DFT results

1. Σ = 5 (310) symmetric tilt boundary about [001] in fcc copper decorated with substitutional aluminum, GB area per Al atom 0.20 nm², pulled perpendicular to the GB at 0 K with Poisson contraction suppressed, GBs spaced 12 Å apart in a 40-site bicrystal of minimum transverse size 3.6 Å: PBEsol (remark: not checked against measurements; too small to tell from the scatter between runs) relative difference in ideal tensile strength (segregated minus clean boundary) 8.6 %